Simulation summary

When Pd₂Co₂Fe₇Mn₃ (space group P4mm) (on the lattice of Mn3Fe7Pt2Pd2) is calculated with DFT-PBEsol, the mean bond length between the Co site and its 12 nearest neighbours is 2.525 Å.
We ran DFT-r2SCAN on CoPd₈Fe₂ (space group C2/m) and found that its mean bond length between the Co site and its 12 nearest neighbours is 2.743 Å.
When Ru₃CoW (space group Cm) is calculated with DFT-r2SCAN, the mean bond length between the Co site and its 12 nearest neighbours is 2.657 Å.
When Co₅Pd₂Pt₂ (space group C2/m) is calculated with DFT-PBEsol, the mean bond length between the Co site and its 12 nearest neighbours is 2.581 Å.
When Co3PtPd3Al (space group C2/c) is calculated with DFT-PBEsol, the mean bond length between the Co site and its 12 nearest neighbours is 2.645 Å.
When Au₃Cu₃Co₂ (space group P2/m) is calculated with DFT-r2SCAN, the mean bond length between the Co site and its 12 nearest neighbours is 2.658 Å.
When NiAgCo3 (space group Cm) is calculated with DFT-PBEsol, the mean bond length between the Co site and its 12 nearest neighbours is 2.530 Å.
When CoCu2 (space group P21/m) is calculated with DFT-PBEsol (remark: not the ground state), the mean bond length between the Co site and its 12 nearest neighbours is 2.488 Å.
We ran DFT-r2SCAN on Fe2Co2Pt4Ni5 (space group Cm) and found that its mean bond length between the Co site and its 12 nearest neighbours is 2.596 Å.
We ran DFT-r2SCAN on Pt₂Rh₃Co₂ (space group C2/m) and found that its mean bond length between the Co site and its 12 nearest neighbours is 2.664 Å.
When Pt₂Co₂Rh (space group C2/m) is calculated with DFT-r2SCAN, the mean bond length between the Co site and its 12 nearest neighbours is 2.668 Å.